DFT results

At the DFT-PBEsol level, In substituting for Bi in Sc4BiTe3 (I4/mmm) (1 in 4) shows a substitution energy of 0.7 eV. At the r²SCAN+SOC level, neutral antisite tantalum on the platinum sublattice (Ta_Pt) in TaRu2Pt (P4/mmm) (32-atom cell) shows a density of states within about 0.4 eV of the Fermi level of 0.707 states/eV per atom. According to hybrid DFT (HSE06), a substitutional cesium impurity at the francium site (Cs_Fr) in FrVTe2 (C2/c) (25% Cs) has a net spin moment of the cell of 8 μB and a largest spin moment on one atom of 2.157 μB. According to DFT (r2SCAN), neutral antisite nickel on the iron sublattice (Ni_Fe) (next to 1 Co and 11 Ni) in Fe4CoNi11 (C2/m) (48-atom cell) has a density of states within about 0.4 eV of the Fermi level of 0.615 states/eV per atom, a spin polarisation near the Fermi level of -57.14 %, a net spin moment of the cell of 62.94 μB and a largest spin moment on one atom of 3.189 μB. According to HISS, the (100) surface of CoPS (P21/c) (10.7 Å film) has a calculated band gap of 1.6 eV. In experiments on bulk CoPS (pyrite-type derivative, tetragonal), the band gap is 0.4 eV (298 K). According to hybrid DFT (HSE06), a substitutional silicon impurity at the arsenic site (Si_As) in Ga4NP2As (Pmm2) (1 in 4) has a calculated widest gap near the Fermi level of 0.381 eV and a calculated gap between filled and empty levels of 0.000 eV. At the GW (G0W0@r²SCAN) level, a substitutional titanium impurity at the zinc site (Ti_Zn) in zinc blende ZnTe (1 in 16) shows a calculated gap between filled and empty levels of 0.921 eV. According to SevenNet-0 (machine-learned potential), a neutral O vacancy in SrHfO3 (R-3c) (30-atom cell, from the pure elements) has a formation energy of 7.2 eV. According to DFT-PBEsol, Pt4Cu3 (I4/mmm) has a formation energy of -0.1 eV per atom. At the hybrid DFT (HSE06) level, Cd4ZnSeTe4 (I-4m2) shows a lattice constant a of 4.523 Å, a lattice constant c of 31.98 Å, a density of 5.605 g/cm³, a mean distance to the nearest neighbour of 2.744 Å and a shortest distance between two atoms of 2.691 Å. At the DFT (r2SCAN) level, SnGe3C2 (P3m1) shows a calculated band gap of 0.0 eV. According to DFT (LDA), the (100) surface of Rb2MgHF3 (Immm) (6.1 Å film) has an ionization energy of 4.8 eV. According to hybrid DFT (HSE06), the (0 1 0) surface plane of ordered K0.5Na0.5C (Pnma) (13.6 Å film) has an electron affinity of 0.8 eV. At the hybrid DFT (HSE06) level, the (1 0 0) surface plane of Na2CN2 (sodium cyanamide) (C2/m) (9.5 Å film) shows a calculated band gap of 3.4 eV. At the hybrid DFT (HSE06) level, the (0 1 0) surface plane of CaNiAl (Pbcm) (3.7 Å film) shows a calculated band gap of 0.0 eV. According to PBEsol+U, a substitutional chlorine impurity at the oxygen site (Cl_O) in spinel GeCu2O4 (1 in 16) (remark: doubtful: the moment doesn't fit the electron count, so bands are partly filled on this k-mesh) has a net spin moment of the cell of 1.167 μB and a largest spin moment on one atom of 0.665 μB. At the DFT-PBEsol level, GeO2 (Pna21) shows a calculated widest gap near the Fermi level of 3.588 eV and a calculated gap between filled and empty levels of 3.588 eV. When GeO2 (rutile, P42/mnm) is measured, the optical gap is 5.35 eV (direct-allowed transition). According to hybrid DFT (HSE06), a substitutional silver impurity at the nickel site (Ag_Ni) in SrNiAl2 (R3m) (7.69% Ag) has a density of states within about 0.4 eV of the Fermi level of 0.457 states/eV per atom. At the r²SCAN+SOC level, the (1 1 0) surface plane of IrPdCuGa (F-43m) (8.4 Å film) shows a calculated band gap of 0.0 eV. According to hybrid DFT (HSE06), wurtzite indium(III) arsenide (P63mc) has a lattice constant a of 4.312 Å and a lattice constant c of 7.077 Å. In experiments on it, a = 4.274 Å (wurtzite). At the hybrid DFT (HSE06) level, PdCu4 (C2/m) shows a calculated band gap of 0.0 eV. At the DFT (LDA) level, the (0 1 0) surface plane of ordered Cs0.2Rb0.8F (C2/m) (8.0 Å film) shows a calculated smallest direct gap of 4.545 eV. At the vdW-DF-cx level, a substitutional boron impurity at the aluminum site (B_Al) in AgAlO2 (silver aluminum oxide) (Pna21) (1 in 8) shows a calculated widest gap near the Fermi level of 0.814 eV and a calculated gap between filled and empty levels of 0.814 eV. In the lab, undoped AgAlO2 (orthorhombic β, Pna21) shows a band gap of 2.95 eV. According to DFT (r2SCAN), a neutral tantalum-site vacancy (v_Ta) (site 1 of 2) in Ta4VMoC4 (P-1) (30-atom cell) has a mean outward shift of the defect site's first shell of neighbours of 0.003 Å and a largest shift of a host atom of 0.088 Å.